DFT results

hexagonal Nb-Ru compound NbRu2 in P6_3/mmc, #194, lattice fixed to that of MoRu2 | GGA-PBEsol | ab-plane electron-phonon resistivity at 300 K 21.54 μΩ·cm | phonon contribution to the c-axis resistivity at 300 K 33.48 μΩ·cm | electron-phonon coupling constant λ 0.953 | average distance an electron travels between collisions at 300 K 3.155 nm